Simulation summary

formula; system; theory; remark; isotropic ¹⁴N hyperfine coupling a [MHz]; axial ¹⁴N hyperfine coupling b (A∥ = a + 2b) [MHz]; net spin on the atom (in its Voronoi cell) [electrons]
wurtzite aluminum nitride; germanium–hafnium defect pair (Ge_Al–Hf_Al), charge +1, spin 1/2, about C1 symmetry, nucleus: N with 2 Al at 1.87 to 1.88 Å, 1 Ge at 1.94 Å and 1 Hf at 2.05 Å, 1.94 Å from the atom with the most spin; PBEsol on HSE06 geometries; this charge is never the stable one; 35.8; 4.93; 0.110